DFT results

*CHCHCHC → *CCHCHC + *H over Ru(0001) was studied in rev-vdW-DF2, where its TS C···H distance (bond cleavage) equals 1.60 Å, its transition-state imaginary-mode wavenumber with immobile slab atoms, sign dropped equals 815 1/cm, its net QTAIM charge on the adsorbate in the transition state equals -0.97 e and its change in forward activation energy on including zero-point energy equals -0.12 eV. the reaction CH3CH2O* → CH3CHO* + H* on Mo(110) was studied in rev-vdW-DF2, where its TS C···H distance (bond cleavage) equals 1.56 Å, its transition-state imaginary-mode wavenumber with immobile slab atoms, sign dropped equals 948 1/cm, its net QTAIM charge on the adsorbate in the transition state equals -0.81 e and its change in forward activation energy on including zero-point energy equals -0.19 eV. Within rev-vdW-DF2, the reaction Rh(acac)(CO)2* → Rh(CH3C(O)CHC(CH2)O)(CO)2* + H* on Rh(111) precovered with 23.5 B per nm² (1.57 nm² cell, acac: acetylacetonate) (remark: the layer has a lower arrangement that the search missed; the barrier may be too high, as the path starts above the reactants' lowest state; the surface itself rearranges; the search may have missed a lower arrangement of the layer) is found to have a TS C···H distance (bond cleavage) of 1.75 Å, a transition-state imaginary-mode wavenumber with immobile slab atoms, sign dropped of 696 1/cm, a net QTAIM charge on the adsorbate in the transition state of -3.04 e and a change in forward activation energy on including zero-point energy of -0.13 eV.